{"formula": "tetragonal HfTiCN", "sg": "P4/mmm, #123", "xc": "DFT-r2SCAN", "remark": "doubtful: it includes the strain energy of another functional's geometry", "enthalpy of formation [eV atom⁻¹]": -1.58}
{"formula": "orthorhombic WSnO₅", "sg": "Pmc2₁, #26", "xc": "rev-vdW-DF2", "enthalpy of formation [eV atom⁻¹]": -1.78}
{"formula": "orthorhombic IrHfSi₂", "sg": "Pmma, #51", "xc": "DFT-PBEsol", "remark": "doubtful: it includes the strain energy of another functional's geometry", "enthalpy of formation [eV atom⁻¹]": -0.59}
{"formula": "monoclinic ordered PtS₀.₂₅Se₀.₂₅Te₁.₅", "sg": "Pm, #6", "xc": "WC", "remark": "doubtful: it includes the strain energy of another functional's geometry", "enthalpy of formation [eV atom⁻¹]": -0.17}
{"formula": "NbTa", "sg": "Pm-3m", "xc": "DFT-PBE", "enthalpy of formation [eV atom⁻¹]": 0.00}
{"formula": "hexagonal PbRh₆Ge", "sg": "P6̄m2, #187", "xc": "DFT-PBEsol", "remark": "doubtful: it includes the strain energy of another functional's geometry", "enthalpy of formation [eV atom⁻¹]": -0.04}
{"formula": "WAsBi", "sg": "Pmn21", "xc": "DFT-r2SCAN", "remark": "doubtful: it includes the strain energy of another functional's geometry", "enthalpy of formation [eV atom⁻¹]": 0.43}
{"formula": "monoclinic ordered InGa₀.₅Al₀.₅O₃", "sg": "Cm, #8", "xc": "PBE+D3(BJ)", "remark": "doubtful: it includes the strain energy of another functional's geometry", "enthalpy of formation [eV atom⁻¹]": -1.92}
{"formula": "tetragonal Sc₂CaGe₂", "sg": "P4mm, #99", "xc": "PET-OMAD-S (machine-learned potential)", "enthalpy of formation [eV atom⁻¹]": -0.44}
{"formula": "tetragonal ordered CaZr₀.₅Ti₀.₅O₃", "sg": "P4/mmm, #123", "xc": "PW91", "remark": "doubtful: it includes the strain energy of another functional's geometry", "enthalpy of formation [eV atom⁻¹]": -3.24}
{"formula": "triclinic ordered Sc₀.₅In₀.₅N", "sg": "P1̄, #2", "xc": "r2SCAN+rVV10", "remark": "doubtful: it includes the strain energy of another functional's geometry", "enthalpy of formation [eV atom⁻¹]": -1.12}
{"formula": "wurtzite GaP", "sg": "P63mc", "observed": "GaP (zincblende, F-43m): formation enthalpy -100.4 kJ/mol (298.15 K)", "xc": "DFT-PBEsol", "enthalpy of formation [eV atom⁻¹]": -0.40}
{"formula": "tetragonal HfTi₂BaO₆", "sg": "P4/mmm, #123", "xc": "SevenNet-0 (machine-learned potential)", "enthalpy of formation [eV atom⁻¹]": -2.77}
{"formula": "trigonal SnHgPb₄S₆", "sg": "P3̄m1, #164", "xc": "DFT-PBE", "enthalpy of formation [eV atom⁻¹]": -0.43}
{"formula": "monoclinic ordered Zr₀.₂₅Ti₀.₇₅O₂", "sg": "Pm, #6", "xc": "DFT-PBEsol", "enthalpy of formation [eV atom⁻¹]": -3.16}
{"formula": "hexagonal ordered Zr₀.₅Ti₀.₅N", "sg": "P6̄m2, #187", "xc": "PET-MAD-S 1.6 (machine-learned potential)", "enthalpy of formation [eV atom⁻¹]": -1.88}
{"formula": "trigonal ordered Sn₀.₂₅Si₀.₇₅C", "sg": "P3m1, #156", "xc": "revTPSS", "enthalpy of formation [eV atom⁻¹]": 0.03}
{"formula": "rhombohedral Al₂CuB₆", "sg": "R3̄m, #166", "xc": "DFT (LDA)", "remark": "doubtful: it includes the strain energy of another functional's geometry", "enthalpy of formation [eV atom⁻¹]": 0.02}
{"formula": "orthorhombic SnCu₂Ag", "sg": "Pmm2, #25", "xc": "DFT (LDA)", "remark": "doubtful: it includes the strain energy of another functional's geometry", "enthalpy of formation [eV atom⁻¹]": 0.05}
{"formula": "tetragonal Ti₂BiScO₆", "sg": "P4/mmm, #123", "xc": "DFT-PBE", "remark": "doubtful: it includes the strain energy of another functional's geometry", "enthalpy of formation [eV atom⁻¹]": -2.39}
{"formula": "W2V2Se3Te5", "sg": "P3m1", "case": "spins ferromagnetic", "xc": "LAK", "remark": "doubtful: it includes the strain energy of another functional's geometry", "enthalpy of formation [eV atom⁻¹]": -0.28}
{"formula": "orthorhombic V₂NbNaO₈", "sg": "Pmmn, #59", "xc": "PBE+U", "enthalpy of formation [eV atom⁻¹]": -2.53}
{"formula": "FeNi3Si2", "sg": "P-3m1", "xc": "DFT-PBE", "enthalpy of formation [eV atom⁻¹]": -0.44}
{"formula": "monoclinic Al₅Co₂Ru₃", "sg": "P2/m, #10", "xc": "DFT-PBE", "enthalpy of formation [eV atom⁻¹]": -0.63}
{"formula": "AuSbPF", "sg": "P3m1", "xc": "PET-MAD-S 1.6 (machine-learned potential)", "remark": "doubtful: it includes the strain energy of another functional's geometry", "enthalpy of formation [eV atom⁻¹]": -0.41}
{"formula": "trigonal NaAsSeTe", "sg": "P3m1, #156", "xc": "PET-OMAD-S+D3(BJ) (machine-learned potential)", "enthalpy of formation [eV atom⁻¹]": -0.10}
{"formula": "2H delafossite GaCuO₂", "xc": "PBE+D3(BJ)", "enthalpy of formation [eV atom⁻¹]": -1.34}
{"formula": "hexagonal Al₂PBr", "sg": "P6̄m2, #187", "xc": "rev-vdW-DF2", "enthalpy of formation [eV atom⁻¹]": -0.29}
{"formula": "NiRhF5", "sg": "Cmcm", "xc": "PBE+U", "enthalpy of formation [eV atom⁻¹]": -1.94}
{"formula": "Hf3ZrTi2N6", "sg": "P-1", "xc": "DFT-r2SCAN", "enthalpy of formation [eV atom⁻¹]": -1.89}
{"formula": "monoclinic TaZrHf₂Se₈", "sg": "P2/m, #10", "xc": "r2SCAN+D3(BJ)", "enthalpy of formation [eV atom⁻¹]": -1.38}
{"formula": "SnSSe", "sg": "P63mc", "xc": "optB88-vdW", "enthalpy of formation [eV atom⁻¹]": -0.13}